Computed values

Crystal  Symmetry  System  Theory  DOS near E_F (about ±0.2 eV) [states/eV per atom]
Ni2InTe  Pbcm  (010) surface, 10.2 Å film  GGA-PBEsol  0.637